| compound | symmetry | system | theory | result |
|---|---|---|---|---|
| orthorhombic PbGe$_{3}$Si | Imm2 | +3% [010] uniaxial strain | WC | density of electronic states g(E) within roughly 0.2 eV on either side of the Fermi level 0.114 states/eV per atom |
| rhombohedral Pb$_{2}$Ge$_{3}$ | R-3m | in the Sn$_{2}$Ge$_{3}$ lattice | DFT-r2SCAN | density of electronic states g(E) within roughly 0.2 eV on either side of the Fermi level 0.166 states/eV per atom |
| ScFe2In | Fm-3m | - | DFT-HSE06 | density of electronic states g(E) within roughly 0.2 eV on either side of the Fermi level 0.744 states/eV per atom; spin polarisation of the electronic states near the Fermi level -56.33 %; largest local magnetic moment (spin contribution) 3.169 μ_B |
| cubic Hf$_{2}$Ir$_{6}$C | Fm-3m | - | vdW-DF-cx | density of electronic states g(E) within roughly 0.2 eV on either side of the Fermi level 0.429 states/eV per atom |